Calculated properties

Na2AlF5 (Immm), on the lattice of Ag2AlF5
functional: DFT (PBEsol)
avg. NN distance rNN: 1.942 Å
average distance from the Na site to its 6 nearest neighbors: 2.393 Å

SnSb6Te10 (R-3m)
functional: r2SCAN+D3(BJ)
atomic volume: 33 Å³/atom

orthorhombic Fe5Pt6Ni (Cmmm)
functional: EAM (force field)
min. optical phonon freq. at Γ (imag. as negative): 68.59 cm-1

orthorhombic CaInI3 (Cmcm)
functional: rVV10
calculated bandgap energy: 2.7 eV

rhombohedral Au2TaSe (R-3m)
functional: vdW-DF3-opt2
atomic volume: 20 Å³/atom

tetragonal Zr2Ti4TaMoGe4 (I4mm)
functional: N12
near-Fermi-level density of states (DOS, window half-width ≈ 0.4 eV): 0.739 states/eV per atom

trigonal NbPt3S8 (P-3m1)
functional: r2SCAN+D3(BJ)
atomic volume: 19 Å³/atom

K2AgAuTe2 (P-6m2)
functional: HSE06 hybrid DFT
formation enthalpy: -0.8 eV per atom